Simulation summary

We ran PET-MAD-S 1.6 (machine-learned potential) on CaPb3Se2S2 (P4/mmm) and found that its formation energy is -1.1 eV atom⁻¹. We ran rev-vdW-DF2 on ordered PbS0.5Se0.25Te0.25 (Pm) and found that its formation energy is -0.5 eV atom⁻¹. Measurements on Ge3N4 (phase not stated) find a formation enthalpy of -15.1 kcal/mol (298 K). When Ge3N4 (P31c) is calculated with optB88-vdW (remark: doubtful: it includes the strain energy of another functional's geometry), the formation energy is -0.1 eV atom⁻¹. When a sheet of WSeTe is calculated with PET-MAD-S 1.6 (machine-learned potential), the formation energy is -0.3 eV atom⁻¹. We ran DFT-r2SCAN on HfSi4WZr2 (Pm) and found that its formation energy is -0.6 eV atom⁻¹. We ran DFT-PBEsol on Sn4S7Te (R3m) and found that its formation energy is -0.4 eV atom⁻¹. We ran DFT (LDA) on GeSb2Se4 (R-3m) (remark: doubtful: it includes the strain energy of another functional's geometry) and found that its formation energy is -0.1 eV atom⁻¹. When ordered Sn0.5Si1.5GeC (Pmm2) is calculated with DFT-PBEsol, the formation energy is 0.4 eV atom⁻¹. We ran DFT-PBE on Al4Co3 (C2/m) and found that its formation energy is -0.2 eV atom⁻¹. When ZrNbHf2Si4 (Pmmm) is calculated with DFT-PBEsol, the formation energy is -0.5 eV atom⁻¹. When GaP3Y2 (P-6m2) is calculated with PET-OMAD-S (machine-learned potential), the formation energy is -0.9 eV atom⁻¹. When Co4Fe5V (P4/mmm) is calculated with DFT-PBE (remark: doubtful: it includes the strain energy of another functional's geometry), the formation energy is 0.1 eV atom⁻¹. When ReTe4W (P-6m2) is calculated with DFT-PBE (remark: doubtful: it includes the strain energy of another functional's geometry), the formation energy is 0.1 eV atom⁻¹. We ran DFT-PBEsol on CNVW (Pmm2) and found that its formation energy is -0.7 eV atom⁻¹. When ordered Sc0.4In0.2Al0.4N (C2/m) is calculated with DFT-PBE (remark: doubtful: it includes the strain energy of another functional's geometry), the formation energy is -1.3 eV atom⁻¹. When Cd3Zr (Pm-3m) is calculated with AM05, the formation energy is -0.2 eV atom⁻¹.